First-principles data

KSrSb (space group P63/mmc), (10-10) surface, 10.0 Å film
functional: r2SCAN+D3(BJ)-ATM+SOC
ionisation energy: 3.65 eV